First-principles data

TaWCo4 (Cmmm) by AM05+SOC → D(E) averaged from about 0.2 eV below to about 0.2 eV above EF 1.585 states/eV per atom, largest local spin magnetic moment μ_spin 0.631 μ_B, largest magnitude of the atomic orbital moment μL 0.067 μ_B
beta-CoGa, +3% biaxial (111) strain at constant perpendicular cell length by LAK → D(E) averaged from about 0.2 eV below to about 0.2 eV above EF 0.647 states/eV per atom, avg. Fermi velocity vF 2.234 10⁵ m/s, elastic strain energy 29.25 meV atom⁻¹, mean biaxial stress (tension positive) 11.60 GPa
AlAsSiSe (P3m1), [11-20] axis strained uniaxially by +1% by HSE06+D3 → lowest q = 0 optical phonon frequency ν_opt (minus sign if imaginary) 68.79 cm⁻¹
ScCuGe (P-62m) by HSE06 (remark: doubtful: it includes the strain energy of another functional's geometry) → formation enthalpy -0.7 eV atom⁻¹
Ga2BiAsO8 (Cmmm), on the lattice of Ga2BiSbO8 by PBEsol (remark: doubtful: differences from other cells or methods may come from unequal k-meshes, smearings or other settings; without LO-TO splitting) → top zone-centre optical mode 669 cm⁻¹
GaPOTeSe2 (P1) by TM → formation enthalpy -0.6 eV atom⁻¹
In2GaAlSb4 (R3m) by SevenNet-l3i5 (machine-learned potential) → lowest q = 0 optical phonon frequency ν_opt (minus sign if imaginary) 25.82 cm⁻¹
RbIrSe2 (P-3m1) by PET-OMat-S (machine-learned potential) → average volume per atom 25 Å³ per atom